Within HSE06 on r²SCAN geometries, a Ga atom (with a share of the trapped electrons; neighbours O at 1.89, 1.91 and 1.91 Å; nearest metal Zn at 2.71 Å; 1.69 Å from the defect) at an O vacancy (charge 0; the missing O was bonded to 1 In, 1 Ga and 2 Zn; nearest metals Ga at 1.7 Å, Zn at 1.9 Å, Zn at 2.0 Å, In at 2.9 Å and Ga at 3.2 Å) in amorphous oxide with a metal composition of In:Ga:Zn = 4:2:3 (remark: such values missed their lab check; a learned potential made the glass) is found to have a ⁷¹Ga quadrupolar coupling constant C_Q of -13.1 MHz and an asymmetry parameter of the nuclear quadrupole interaction of 0.78.
Within LAK on r²SCAN geometries, a Ga atom (bonded to 4 O at 1.81 to 1.94 Å) in amorphous oxide with a metal composition of In:Ga:Zn = 1:4:1 (quenched structure 2, no defects) (remark: such values missed their lab check; a learned potential made the glass) is found to have a ⁷¹Ga quadrupolar coupling constant C_Q of -27.7 MHz.
Within LAK on r²SCAN geometries, a Ga atom (bonded to 4 O; 3.91 Å from the defect) at an O vacancy holding one H (charge -1; as H on metal; the missing O was bonded to 1 In, 2 Ga and 1 Zn; nearest metals Ga at 2.0 Å, Zn at 2.0 Å, Ga at 2.2 Å, In at 2.4 Å and Zn at 3.3 Å) in amorphous InGaZnO4 (remark: such values missed their lab check; a learned potential made the glass; it may ionize in a larger cell; metals trap two of the electrons, and in HSE06 such forms are almost never as stable as charge +1) is found to have a ⁷¹Ga quadrupolar coupling constant C_Q of 19.1 MHz.
Within r²SCAN, a Ga atom (bonded to 4 O; 3.91 Å from the defect) at interstitial H (charge -1; as a hydroxyl; nearest metals Zn at 2.5 Å, In at 2.7 Å, Ga at 2.8 Å, In at 2.8 Å and In at 3.0 Å) in amorphous In-Ga-Zn oxide (In:Ga:Zn = 1:3:2) (remark: such values missed their lab check; a learned potential made the glass; metals trap two of the electrons, and in HSE06 such forms are almost never as stable as charge +1; includes a lasting rearrangement of the glass) is found to have a ⁷¹Ga quadrupolar coupling constant C_Q of 26.2 MHz and an asymmetry parameter of the nuclear quadrupole interaction of 0.21.
Within r²SCAN, a Ga atom (bonded to 5 O; to 4 O without the defect; 2.64 Å from the defect) at interstitial H (charge -1; as a hydroxyl; nearest metals Ga at 2.4 Å, In at 2.6 Å, Ga at 2.6 Å, In at 3.0 Å and Zn at 3.1 Å) in amorphous oxide with a metal composition of In:Ga:Zn = 2:3:1 (remark: such values missed their lab check; a learned potential made the glass; metals trap two of the electrons, and in HSE06 such forms are almost never as stable as charge +1) is found to have a ⁷¹Ga quadrupolar coupling constant C_Q of 26.9 MHz and an asymmetry parameter of the nuclear quadrupole interaction of 0.72.
Within LAK on r²SCAN geometries, a Ga atom (bonded to 5 O at 1.86 to 2.04 Å) in amorphous GaZnO_x (Ga/Zn = 2/1) (quenched structure 1, no defects) (remark: such values missed their lab check; a learned potential made the glass) is found to have a ⁷¹Ga quadrupolar coupling constant C_Q of -11.3 MHz.
Within LAK on r²SCAN geometries, a Ga atom (bonded to 4 O; 3.39 Å from the defect) at an O vacancy (charge +2; the missing O was bonded to 3 Ga; nearest metals Ga at 2.1 Å, Ga at 2.6 Å, Ga at 2.7 Å, Ga at 3.1 Å and Ga at 3.4 Å) in amorphous InGaO_x (In/Ga = 1/5) (remark: such values missed their lab check; a learned potential made the glass; includes a lasting rearrangement of the glass) is found to have a ⁷¹Ga quadrupolar coupling constant C_Q of 15.5 MHz.
A Ga atom (neighbours O at 1.85, 1.86 and 1.92 Å; H at 1.57 Å; nearest metal In at 3.15 Å; 1.57 Å from the defect) at an O vacancy holding one H (charge +1; as H on metal; the missing O was bonded to 2 In and 1 Ga; nearest metals Ga at 1.8 Å, In at 2.6 Å, In at 2.6 Å, Ga at 2.9 Å and In at 3.6 Å) in amorphous InGaO_x (In/Ga = 3/1) was studied in LAK on r²SCAN geometries (remark: such values missed their lab check; a learned potential made the glass), where its ⁷¹Ga quadrupolar coupling constant C_Q equals -19.4 MHz and its asymmetry parameter of the nuclear quadrupole interaction equals 0.84.
Within LAK on r²SCAN geometries, a Ga atom (bonded to 5 O at 1.86 to 1.98 Å) in non-crystalline Ga2O3 (quenched structure 3, no defects) (remark: such values missed their lab check; a learned potential made the glass) is found to have a ⁷¹Ga quadrupolar coupling constant C_Q of 9.9 MHz.
Within r²SCAN, a Ga atom (with a share of the trapped electrons; neighbours O at 1.86, 1.92 and 1.95 Å; nearest metal Zn at 2.41 Å; 3.28 Å from the defect) at interstitial H (charge -1; as a hydroxyl; nearest metals Zn at 2.3 Å, Zn at 2.3 Å, Ga at 2.5 Å, Ga at 2.8 Å and In at 3.0 Å) in amorphous In-Ga-Zn oxide (In:Ga:Zn = 1:1:2) (remark: such values missed their lab check; a learned potential made the glass; metals trap two of the electrons, and in HSE06 such forms are almost never as stable as charge +1) is found to have a ⁷¹Ga quadrupolar coupling constant C_Q of -22.2 MHz and an asymmetry parameter of the nuclear quadrupole interaction of 0.41.
Within HSE06 on r²SCAN geometries, a Ga atom (bonded to 4 O; 3.83 Å from the defect) at an O vacancy holding one H (charge -1; as H on metal; the missing O was bonded to 4 In; nearest metals In at 2.1 Å, In at 2.3 Å, In at 2.3 Å, In at 2.6 Å and Ga at 3.1 Å) in amorphous InGaO_x (In/Ga = 1/1) (remark: such values missed their lab check; a learned potential made the glass; it may ionize in a larger cell; metals trap two of the electrons, and in HSE06 such forms are almost never as stable as charge +1) is found to have a ⁷¹Ga quadrupolar coupling constant C_Q of -13.5 MHz.
Within LAK on r²SCAN geometries, a Ga atom (bonded to 4 O; to 5 O without the defect; 2.86 Å from the defect) at an O vacancy holding one H (charge -1; as H on metal; the missing O was bonded to 2 Ga and 2 Zn; nearest metals Ga at 1.4 Å, Ga at 1.7 Å, Ga at 2.1 Å, Ga at 3.0 Å and Ga at 3.6 Å) in amorphous GaZnO_x (Ga/Zn = 5/1) (remark: such values missed their lab check; a learned potential made the glass; metals trap two of the electrons, and in HSE06 such forms are almost never as stable as charge +1) is found to have a ⁷¹Ga quadrupolar coupling constant C_Q of 21.1 MHz.
Within LAK on r²SCAN geometries, a Ga atom (bonded to 4 O at 1.79 to 1.89 Å) in amorphous oxide with a metal composition of In:Ga:Zn = 2:1:2 (quenched structure 4, no defects) (remark: such values missed their lab check; a learned potential made the glass) is found to have a ⁷¹Ga quadrupolar coupling constant C_Q of 14.0 MHz.
A Ga atom (bonded to 4 O; 2.71 Å from the defect) at interstitial H (charge +1; as a hydroxyl; nearest metals Ga at 2.4 Å, Ga at 2.4 Å, Ga at 2.7 Å, Ga at 2.8 Å and Ga at 3.0 Å) in amorphous In-Ga oxide (In:Ga = 1:2) was studied in LAK on r²SCAN geometries (remark: such values missed their lab check; a learned potential made the glass; includes a lasting rearrangement of the glass), where its ⁷¹Ga quadrupolar coupling constant C_Q equals -12.2 MHz.
A Ga atom (bonded to 4 O; 3.44 Å from the defect) at an O vacancy (charge +2; the missing O was bonded to 1 Ga and 2 Zn; nearest metals Zn at 2.5 Å, Zn at 2.5 Å, Ga at 2.9 Å, Ga at 3.1 Å and Ga at 3.4 Å) in amorphous GaZnO_x (Ga/Zn = 1/2) was studied in r²SCAN (remark: such values missed their lab check; a learned potential made the glass; includes a lasting rearrangement of the glass; the sign means little, as η is near 1), where its ⁷¹Ga quadrupolar coupling constant C_Q equals 11.5 MHz and its asymmetry parameter of the nuclear quadrupole interaction equals 0.96.
Within HSE06 on r²SCAN geometries, a Ga atom (bonded to 4 O; 3.00 Å from the defect) at an O vacancy holding one H (charge -1; as H on metal; the missing O was bonded to 3 In and 1 Ga; nearest metals In at 1.8 Å, In at 2.4 Å, Ga at 2.6 Å, In at 3.5 Å and In at 3.6 Å) in amorphous oxide with a metal composition of In:Ga:Zn = 2:1:1 (remark: such values missed their lab check; a learned potential made the glass; it may ionize in a larger cell; metals trap two of the electrons, and in HSE06 such forms are almost never as stable as charge +1; includes a lasting rearrangement of the glass) is found to have a ⁷¹Ga quadrupolar coupling constant C_Q of 26.1 MHz.
Within LAK on r²SCAN geometries, a Ga atom (bonded to 4 O; 2.95 Å from the defect) at interstitial H (charge -1; as a hydroxyl; nearest metals Zn at 2.5 Å, Ga at 2.5 Å, In at 2.8 Å, Zn at 2.8 Å and In at 3.0 Å) in amorphous oxide with a metal composition of In:Ga:Zn = 2:2:1 (remark: such values missed their lab check; a learned potential made the glass; metals trap two of the electrons, and in HSE06 such forms are almost never as stable as charge +1) is found to have a ⁷¹Ga quadrupolar coupling constant C_Q of -10.5 MHz.
Within HSE06 on r²SCAN geometries, a Ga atom (bonded to 4 O; 2.98 Å from the defect) at interstitial H (charge -1; as a hydroxyl; nearest metals Zn at 2.5 Å, Zn at 2.6 Å, In at 2.7 Å, Ga at 3.0 Å and Zn at 3.0 Å) in amorphous oxide with a metal composition of In:Ga:Zn = 1:3:6 (remark: such values missed their lab check; a learned potential made the glass; it may ionize in a larger cell; metals trap two of the electrons, and in HSE06 such forms are almost never as stable as charge +1; includes a lasting rearrangement of the glass) is found to have a ⁷¹Ga quadrupolar coupling constant C_Q of 20.0 MHz.
A Ga atom (bonded to 5 O; 2.79 Å from the defect) at interstitial H (charge +1; as a hydroxyl; nearest metals Zn at 2.2 Å, Ga at 2.5 Å, Ga at 2.8 Å, Zn at 2.8 Å and In at 3.0 Å) in amorphous oxide with a metal composition of In:Ga:Zn = 3:1:2 was studied in r²SCAN (remark: such values missed their lab check; a learned potential made the glass), where its ⁷¹Ga quadrupolar coupling constant C_Q equals -16.2 MHz and its asymmetry parameter of the nuclear quadrupole interaction equals 0.27.
A Ga atom (bonded to 4 O; 3.83 Å from the defect) at an O vacancy holding one H (charge -1; as H on metal; the missing O was bonded to 4 Zn; nearest metals Zn at 1.5 Å, Zn at 1.7 Å, In at 2.1 Å, Zn at 2.7 Å and Zn at 3.3 Å) in amorphous oxide with a metal composition of In:Ga:Zn = 1:1:4 was studied in HSE06 on r²SCAN geometries (remark: such values missed their lab check; a learned potential made the glass; it may ionize in a larger cell; metals trap two of the electrons, and in HSE06 such forms are almost never as stable as charge +1), where its ⁷¹Ga quadrupolar coupling constant C_Q equals -14.9 MHz.
A Ga atom (bonded to 4 O; 3.91 Å from the defect) at interstitial H (charge -1; as H on metal; nearest metals Zn at 1.6 Å, Ga at 1.8 Å, In at 3.1 Å, Ga at 3.2 Å and Ga at 3.2 Å) in amorphous In-Ga-Zn oxide (In:Ga:Zn = 1:2:1) was studied in LAK on r²SCAN geometries (remark: such values missed their lab check; a learned potential made the glass; usually not the lowest form at this charge), where its ⁷¹Ga quadrupolar coupling constant C_Q equals 15.8 MHz.
A Ga atom (bonded to 4 O; 2.74 Å from the defect) at interstitial H (charge -1; as a hydroxyl; nearest metals Zn at 2.3 Å, Zn at 2.3 Å, Zn at 2.5 Å, In at 2.6 Å and Ga at 2.7 Å) in amorphous oxide with a metal composition of In:Ga:Zn = 5:1:6 was studied in HSE06 on r²SCAN geometries (remark: such values missed their lab check; a learned potential made the glass; it may ionize in a larger cell; metals trap two of the electrons, and in HSE06 such forms are almost never as stable as charge +1; includes a lasting rearrangement of the glass), where its ⁷¹Ga quadrupolar coupling constant C_Q equals -9.9 MHz.